Calculated properties

We ran r²SCAN+rVV10 on orthorhombic antipolar Hf0.5Zr0.5O2 (space group No. 61, Pbca) containing erbium on 6.25% of its cation sites and charge-balancing oxygen vacancies on 1.56% of its O sites (zero stress, one Hf15Zr15Er2O63 special quasirandom structure (SQS)) and found that its O effective coordination number is 3.4 and its mean O bond length is 2.142 Å. When polar orthorhombic (Pca21) Hf0.5Zr0.5O2 with La on 6.25% of the cation sites and F on 3.12% of the anion sites (stress-free, one quasi-random Hf15Zr15La2O62F2 cell) is calculated with r²SCAN+rVV10, the O effective coordination number is 3.3, the mean O bond length is 2.145 Å, the F effective coordination number is 2.8 and the mean F bond length is 2.207 Å. We ran r²SCAN+rVV10 on P21/c Hf0.5Zr0.5O2 with 3.12% of the cations replaced by Ca, charge-balanced by O vacancies at 1.56% site concentration (lattice-matched to the polar phase's (001) plane under +3% biaxial strain, own minimum-energy orientation, cation disorder from a single Zr16Hf15CaO63 SQS) and found that its O effective coordination number is 3.4 and its mean O bond length is 2.140 Å. When orthorhombic antipolar Hf0.5Zr0.5O2 (space group No. 61, Pbca) containing gallium on 6.25% of its cation sites and charge-balancing oxygen vacancies on 1.56% of its O sites (lattice-matched to the polar phase's (111) plane under -3% biaxial strain, own minimum-energy orientation, cation disorder from a single Hf15Zr15Ga2O63 SQS) is calculated with r²SCAN+rVV10, the O effective coordination number is 3.4 and the mean O bond length is 2.107 Å.